{"formula": "Ni5O8", "sg": "C2/m, monoclinic", "case": "neutral O vacancy (site 1 of 3), cell size N_atoms = 26", "xc": "DFT (r2SCAN)", "remark": "not the ground state", "mean outward relaxation of the nearest neighbours around the defect [Å]": -0.007, "greatest distance moved by any host atom [Å]": 0.062}
{"formula": "RbMgBO3", "sg": "P213", "case": "neutral Mg vacancy, 24-atom cell", "xc": "DFT (r2SCAN)", "mean outward relaxation of the nearest neighbours around the defect [Å]": 0.133, "greatest distance moved by any host atom [Å]": 0.249}
{"formula": "InGa5AlSb7", "sg": "Cm, monoclinic", "case": "neutral Ga vacancy (site 3 of 5), cell size N_atoms = 28", "xc": "DFT (r2SCAN)", "mean outward relaxation of the nearest neighbours around the defect [Å]": -0.308, "greatest distance moved by any host atom [Å]": 0.517}
{"formula": "Ge3BiGaTe6", "sg": "Cm, monoclinic", "case": "neutral Te vacancy (site 2 of 6), cell size N_atoms = 33", "xc": "r²SCAN+rVV10", "mean outward relaxation of the nearest neighbours around the defect [Å]": 0.329, "greatest distance moved by any host atom [Å]": 0.333}
{"formula": "TaMo3Se6Te2", "sg": "Cm, monoclinic", "case": "neutral Te vacancy (next to 1 Mo and 2 Ta), cell size N_atoms = 24", "xc": "r²SCAN+rVV10", "mean outward relaxation of the nearest neighbours around the defect [Å]": -0.185, "greatest distance moved by any host atom [Å]": 0.232}
{"formula": "ScHf4N5", "sg": "R-3m, rhombohedral", "case": "neutral Hf vacancy (site 1 of 2), cell size N_atoms = 30", "xc": "DFT (r2SCAN)", "mean outward relaxation of the nearest neighbours around the defect [Å]": 0.084, "greatest distance moved by any host atom [Å]": 0.089}
{"formula": "IrIn3", "sg": "Cmcm, orthorhombic", "case": "neutral In vacancy (12-fold site), cell size N_atoms = 24", "xc": "DFT (r2SCAN)", "mean outward relaxation of the nearest neighbours around the defect [Å]": -0.095, "greatest distance moved by any host atom [Å]": 0.424}
{"formula": "CuAuF5", "sg": "C2/c, monoclinic", "case": "neutral F vacancy (next to 1 Au), cell size N_atoms = 28", "xc": "r²SCAN+rVV10", "mean outward relaxation of the nearest neighbours around the defect [Å]": 0.206, "greatest distance moved by any host atom [Å]": 0.608}
{"formula": "Mg3ZrIr4", "sg": "P4/mmm, tetragonal", "case": "neutral Mg vacancy (site 1 of 3), cell size N_atoms = 32", "xc": "DFT (r2SCAN)", "mean outward relaxation of the nearest neighbours around the defect [Å]": -0.070, "greatest distance moved by any host atom [Å]": 0.070}
{"formula": "Zr4InC2Se", "sg": "P-6m2, hexagonal", "case": "neutral Zr vacancy (site 1 of 2), cell size N_atoms = 32", "xc": "DFT (r2SCAN)", "mean outward relaxation of the nearest neighbours around the defect [Å]": 0.131, "greatest distance moved by any host atom [Å]": 0.131}
{"formula": "Pt3SSe2Te3", "sg": "Cm, monoclinic", "case": "neutral Se antisite on the Te site (site 1 of 3), cell size N_atoms = 27", "xc": "r²SCAN+rVV10", "mean outward relaxation of the nearest neighbours around the defect [Å]": -0.009, "greatest distance moved by any host atom [Å]": 0.053}
{"formula": "WMo3S6Te2", "sg": "Pm, monoclinic", "case": "neutral S vacancy (site 6 of 6), cell size N_atoms = 24", "xc": "r²SCAN+rVV10", "mean outward relaxation of the nearest neighbours around the defect [Å]": -0.025, "greatest distance moved by any host atom [Å]": 0.082}
{"formula": "MgC5P2H16O9Cl2", "sg": "P-1, triclinic", "case": "neutral C vacancy (site 4 of 5), cell size N_atoms = 70", "xc": "r²SCAN+D3(BJ)", "remark": "doubtful: the result may have an error that comes from the set-up or the analysis", "mean outward relaxation of the nearest neighbours around the defect [Å]": -0.744}
{"formula": "RhPtNiAl3", "sg": "P4mm", "case": "neutral Ni vacancy, 24-atom cell", "xc": "DFT (r2SCAN)", "mean outward relaxation of the nearest neighbours around the defect [Å]": -0.040, "greatest distance moved by any host atom [Å]": 0.044}
{"formula": "ZrVNi", "sg": "Amm2", "case": "neutral V-on-Ni antisite (next to 2 Ni, 4 V and 6 Zr), 36-atom cell", "xc": "DFT (r2SCAN)", "mean outward relaxation of the nearest neighbours around the defect [Å]": 0.014, "greatest distance moved by any host atom [Å]": 0.126}
{"formula": "Mg2Pb5S7", "sg": "C2/m, monoclinic", "case": "neutral S vacancy (site 3 of 4), cell size N_atoms = 42", "xc": "DFT (r2SCAN)", "mean outward relaxation of the nearest neighbours around the defect [Å]": -0.100, "greatest distance moved by any host atom [Å]": 0.106}
{"formula": "Pt7Ge", "sg": "Fm-3m, cubic", "case": "neutral Pt vacancy (next to 12 Pt), cell size N_atoms = 32", "xc": "DFT (r2SCAN)", "mean outward relaxation of the nearest neighbours around the defect [Å]": -0.064, "greatest distance moved by any host atom [Å]": 0.064}
{"formula": "MnBr2", "sg": "P6_3mc, hexagonal", "case": "neutral Br vacancy (site 2 of 2), cell size N_atoms = 24", "xc": "r²SCAN+rVV10", "mean outward relaxation of the nearest neighbours around the defect [Å]": 0.434, "greatest distance moved by any host atom [Å]": 0.505}
{"formula": "Rb2MgCdF6", "sg": "P4/mmm, tetragonal", "case": "neutral Cd vacancy, cell size N_atoms = 40", "xc": "DFT (r2SCAN)", "mean outward relaxation of the nearest neighbours around the defect [Å]": 0.124, "greatest distance moved by any host atom [Å]": 0.181}
{"formula": "BiSbTe", "sg": "Pnma, orthorhombic", "case": "neutral Bi vacancy, cell size N_atoms = 24", "xc": "DFT (r2SCAN)", "mean outward relaxation of the nearest neighbours around the defect [Å]": 0.012, "greatest distance moved by any host atom [Å]": 0.779}
{"formula": "Mg2GeO4", "sg": "Fddd, orthorhombic", "case": "neutral Ge vacancy, cell size N_atoms = 28", "xc": "DFT (r2SCAN)", "mean outward relaxation of the nearest neighbours around the defect [Å]": -0.058, "greatest distance moved by any host atom [Å]": 0.216}
{"formula": "ordered Ta0.5Nb0.5W3", "sg": "Cmmm, orthorhombic", "case": "neutral Nb vacancy, cell size N_atoms = 32", "xc": "DFT (r2SCAN)", "mean outward relaxation of the nearest neighbours around the defect [Å]": -0.048, "greatest distance moved by any host atom [Å]": 0.054}
{"formula": "Ti2MnFe", "sg": "Fm-3m, cubic", "case": "neutral Mn antisite on the Ti site, cell size N_atoms = 32", "xc": "DFT (r2SCAN)", "remark": "doubtful", "mean outward relaxation of the nearest neighbours around the defect [Å]": 0.013, "greatest distance moved by any host atom [Å]": 0.050}
{"formula": "CdZnO2", "sg": "Cm", "case": "neutral Cd vacancy (site 2 of 4), 32-atom cell", "xc": "DFT (r2SCAN)", "mean outward relaxation of the nearest neighbours around the defect [Å]": 0.083, "greatest distance moved by any host atom [Å]": 0.128}
{"formula": "AlB2-type BaGa2", "sg": "P6/mmm", "case": "neutral Ba vacancy, 24-atom cell", "xc": "DFT (r2SCAN)", "mean outward relaxation of the nearest neighbours around the defect [Å]": -0.006, "greatest distance moved by any host atom [Å]": 0.011}
{"formula": "Zn8SSeTe6", "sg": "Pmm2, orthorhombic", "case": "neutral Te antisite on the Zn site (next to 1 S, 1 Se and 2 Te), cell size N_atoms = 32", "xc": "DFT (r2SCAN)", "mean outward relaxation of the nearest neighbours around the defect [Å]": 0.259, "greatest distance moved by any host atom [Å]": 0.549}
{"formula": "MnFePt2Ni12", "sg": "P4/mmm", "case": "neutral Ni-on-Pt antisite (site 2 of 2), 32-atom cell", "xc": "DFT (PBEsol)", "mean outward relaxation of the nearest neighbours around the defect [Å]": -0.048, "greatest distance moved by any host atom [Å]": 0.052}
{"formula": "LiH3Se2O6", "sg": "Pc", "case": "neutral O vacancy (site 3 of 6), 48-atom cell", "xc": "hybrid DFT (HSE06)", "mean outward relaxation of the nearest neighbours around the defect [Å]": 0.043, "greatest distance moved by any host atom [Å]": 0.581}
{"formula": "CaHf2Ni9", "sg": "R-3m, rhombohedral", "case": "neutral Hf antisite on the Ni site (site 2 of 3), cell size N_atoms = 36", "xc": "DFT (r2SCAN)", "mean outward relaxation of the nearest neighbours around the defect [Å]": 0.104, "greatest distance moved by any host atom [Å]": 0.236}
{"formula": "Re4Al11", "sg": "P-1, triclinic", "case": "neutral Re antisite on the Al site (site 5 of 6), cell size N_atoms = 30", "xc": "DFT (r2SCAN)", "mean outward relaxation of the nearest neighbours around the defect [Å]": -0.013, "greatest distance moved by any host atom [Å]": 0.132}
{"formula": "Zr6C5", "sg": "C2/m, monoclinic", "case": "neutral C vacancy (site 3 of 3), cell size N_atoms = 33", "xc": "DFT (r2SCAN)", "mean outward relaxation of the nearest neighbours around the defect [Å]": 0.081, "greatest distance moved by any host atom [Å]": 0.100}
{"formula": "ordered Hg0.2Zn0.8S", "sg": "I-4, tetragonal", "case": "neutral Hg antisite on the S site (next to 4 Zn), cell size N_atoms = 30", "xc": "DFT (r2SCAN)", "mean outward relaxation of the nearest neighbours around the defect [Å]": 0.290, "greatest distance moved by any host atom [Å]": 0.298}